First-principles data

SiGe:Tl (F-43m, [Tl] = 1.5×10²¹ cm⁻³, 6.25% of the Si sublattice), ordered alloy host, periodically repeated neutral impurities of -43m point symmetry, r2SCAN lattice of the dopant-free host by r2SCAN (remark: not checked against measurements) → avg. NN bond length at the Tl atom 2.577 Å, off-centre displacement of thallium 0.00 Å, average nearest-neighbor distance of the replaced atom in the undoped crystal 2.402 Å